Simulation summary

Task: estimate the r2SCAN meta-GGA result for a 2D sheet of ordered WSe<sub>0.5</sub>Te<sub>1.5</sub> (P2/m) (1 layer) (remark: doubtful).
Answer: electron affinity 3.8 eV

Task: estimate the HSE06 hybrid DFT result for YNa<sub>2</sub>KBrCl<sub>5</sub> (P1).
Answer: formation energy -2.2 eV/atom

Task: estimate the DFT (PBEsol) result for a (100) film of CoZnSn (about 10 Å thick (on the ordered crystal's own axes), with Cu for the outermost Co).
Answer: work function 4.5 eV

Task: estimate the HSE06 hybrid DFT result for an ordered In<sub>0.75</sub>Al<sub>0.25</sub>Sb(11-20) slab (P3m1) (6.8 Å film).
Answer: calculated band gap 1.2 eV

Q: What does N12 give for a CuPtCo(110) slab (I4mm) (11.3 Å film) (remark: doubtful: it includes the strain energy of another functional's geometry)?
A: The surface energy is 2.1 J/m2.

Task: estimate the r2SCAN meta-GGA result for a Mo<sub>5</sub>W<sub>4</sub>Zr(110) slab (P4/mmm) (4.5 Å film).
Answer: surface energy 2.9 J/m2

Q: What does r2SCAN meta-GGA give for the (10-10) surface of CsVMo2O8 (P-3m1) (9.8 Å film)?
A: The magnetic moment is 0.2 μB/atom.

Task: estimate the HSE06 hybrid DFT result for Ni<sub>5</sub>Ir (Amm2).
Answer: calculated band gap 0.0 eV

Q: What does r²SCAN+SOC give for a 2D sheet of SnIrS<sub>4</sub> (C2/m) (1 layer) (remark: doubtful: it includes the strain energy of another functional's geometry)?
A: The formation energy is -0.4 eV/atom.

Task: estimate the PBEsol+DMFT result for a CuMn<sub>4</sub>S<sub>8</sub>(001) slab (F-43m) (13.8 Å film) (remark: not the ground state).
Answer: largest lasting moment of a d shell in the paramagnet 3.458 μB and largest instantaneous moment of a d shell 3.646 μB

Task: estimate the PET-MAD-S 1.6 (machine-learned potential) result for GaPd<sub>6</sub>Ba<sub>2</sub>As (R-3m).
Answer: lowest optical phonon at the zone centre (negative if imaginary) 27.98 cm⁻¹

Q: What does r²SCAN+D3(BJ) give for a neutral tellurium vacancy (site 1 of 3) in ordered ZnS<sub>0.125</sub>Se<sub>0.125</sub>Te<sub>0.75</sub> (Pmm2) (32-atom cell)?
A: The calculated widest gap near the Fermi level is 1.670 eV and the calculated gap between filled and empty levels is 1.670 eV.

Task: estimate the HSE12 result for SnCoF<sub>6</sub> (R-3).
Answer: calculated band gap 4.5 eV

Q: What does r2SCAN meta-GGA give for a neutral Ta-on-Ti antisite in Ti2TaNbC4 (Pmmm) (32-atom cell, from the pure elements)?
A: The formation energy is 0.6 eV.

Q: What does r²SCAN+rVV10 give for antimony on the indium site in wolframite-type indium orthovanadate (P2/c) (1 in 4) (remark: doubtful)?
A: The calculated widest gap near the Fermi level is 1.399 eV.

Task: estimate the HSE06 hybrid DFT result for a neutral Pt-on-Mg antisite in MgPt3 (Pm-3m) (32-atom cell, Pt-rich) (remark: doubtful: it includes the strain energy of another functional's geometry).
Answer: formation energy -0.1 eV

Q: What does HSE06 hybrid DFT give for a Pt<sub>2</sub>RhB(100) slab (Pmmn) (8.3 Å film) (remark: doubtful: the cells may differ in a second way, such as a distortion that only some of them made, so their differences needn't come from the stated change)?
A: The work function is 5.3 eV.

Q: What does r²SCAN+rVV10 give for Te substituting for Cl in Cs2MgMnCl6 (I4/mmm) (1 in 18)?
A: The largest spin moment on one atom is 4.574 μB.

Q: What does r2SCAN meta-GGA give for ordered Sc<sub>0.875</sub>Ga<sub>0.125</sub>N (C2/m)?
A: The calculated widest gap near the Fermi level is 0.615 eV and the calculated gap between filled and empty levels is 0.615 eV.

Q: What does r2SCAN meta-GGA give for Ti6PdIn (Pm-3)?
A: The density of states within about 0.4 eV of the Fermi level is 1.190 states/eV per atom.

Experiment gives undoped Ga2O3 (C2/m) a band gap of 4.98 eV.
Task: estimate the GW (G₀W₀@r²SCAN) result for rhodium on the gallium site (6-fold site) in β-gallia (C2/m) (1 in 12).
Answer: calculated widest gap near the Fermi level 3.132 eV and calculated gap between filled and empty levels 3.132 eV

Task: estimate the HSE06 hybrid DFT result for indium on the palladium site in Pd<sub>3</sub>V (P6<sub>3</sub>/mmc) (1 in 18) (remark: doubtful: the cells may be in different spin or electronic states, so their differences needn't come from the stated change).
Answer: density of states within about 0.4 eV of the Fermi level 0.306 states/eV per atom, spin polarisation near the Fermi level 25.40 % and largest spin moment on one atom 2.050 μB

Q: What does r2SCAN meta-GGA give for Cu<sub>2</sub>Ag<sub>3</sub> (P4/mmm)?
A: The lattice constant a is 2.868 Å, the lattice constant c is 18.18 Å, the density is 10.01 g/cm³, the mean distance to the nearest neighbour is 2.656 Å and the shortest distance between two atoms is 2.462 Å.

Task: estimate the r²SCAN+SOC result for a Ru<sub>2</sub>MoSi(110) slab (P4/mmm) (8.1 Å film).
Answer: calculated band gap 0.0 eV

Q: What does HSEsol give for a sheet of LaTlI (P-3m1) (1 layer)?
A: The ionization potential is 4.3 eV.

Task: estimate the DFT (PBEsol) result for Sn<sub>2</sub>Pb<sub>3</sub>Se<sub>2</sub>Te<sub>3</sub> (R3m).
Answer: volume 30 Å³/atom

Task: estimate the r2SCAN meta-GGA result for a neutral hydrogen interstitial defect in Al<sub>3</sub>Au<sub>2</sub>RhZrHf<sub>2</sub> (Amm2) (36-atom cell).
Answer: largest shift of a host atom 0.072 Å

Task: estimate the r2SCAN meta-GGA result for manganese on the indium site in InN (indium(III) nitride) (4.17% Mn) (remark: doubtful: the moment doesn't fit the electron count, so bands are partly filled on this k-mesh).
Answer: net spin moment of the cell 3.75 μB and largest spin moment on one atom 3.240 μB

Q: What does SOGGA11 give for a neutral native antimony interstitial in CdKSbCl<sub>6</sub> (P312) (27-atom cell)?
A: The calculated gap between filled and empty levels is 0.349 eV.

Task: estimate the r²SCAN+rVV10 result for an Al<sub>2</sub>CuNi<sub>3</sub>Hf<sub>2</sub>(11-20) slab (P3m1) (6.1 Å film).
Answer: density of states within about 0.2 eV of the Fermi level 0.790 states/eV per atom

Q: What does r2SCAN meta-GGA give for ordered LaPdSi<sub>1.5</sub>Ge<sub>0.5</sub> (Amm2)?
A: The density of states within about 0.4 eV of the Fermi level is 0.365 states/eV per atom and the energy of mixing from LaPdGe2 and LaPdSi2 in the Cmcm structure is -11.08 meV/atom.

Task: estimate the DFT (PBEsol) result for Ni<sub>9</sub>NbTi<sub>2</sub>Zr<sub>3</sub> (Cm).
Answer: density of states within about 0.4 eV of the Fermi level 0.857 states/eV per atom and energy of mixing from Ti2Nb4Ni9 and Zr4Ti2Ni9 in the Cm structure 6.472 meV/atom